Crystal & Symmetry & Theory & Magnetic moment [μB/atom] \\
\hline
V4FeSe4 & I4/m & DFT (PBEsol) & 0.16 \\
tetragonal CoPdTi4 & P4/mmm & r2SCAN+SOC & 0.09 \\